Computed values

Formula & Symmetry & System & Functional & Remark & Result \\
\hline
AgLi₃F₄ & R3̄m, No. 166 & - & SevenNet-l3i5+D3(BJ) (machine-learned potential) & - & C44 7.60 GPa \\
MnTiPb₂O₆ & Fm3̄m, No. 225 & - & TPSS & not the ground state & calculated band gap 0.64 eV \\
cubic perovskite MnRbF₃ & - & uniaxially strained by +2% along [110] & r2SCAN & - & calculated band gap 3.69 eV \\
PbSnSe₂ & P4/mmm, No. 123 & - & r2SCAN & - & volume per atom 28.2 Å^3/atom \\
cubic ZrPbO₃ & - & - & LDA & - & formation energy -2.72 eV/atom \\
VW₂HfO₈ & P2/m, No. 10 & - & MACE-MPA-0 (machine-learned potential) & - & G_VRH 70.57 GPa; Young's modulus E in the Hill approximation 186.3 GPa \\
Sn4S5Se3 & - & sheet, +0.5% uniaxial strain in its plane, at right angles to a shortest lattice vector & LDA & doubtful & IP 6.29 eV \\
Al₄Ba & I4/mmm, No. 139 & biaxially strained by +3% in the (001) plane & RPBE & - & density of states within about 0.2 eV of the Fermi energy 0.316 states/eV per atom; strain energy per atom 11.36 meV/atom; mean in-plane stress (negative in compression) 2.297 GPa \\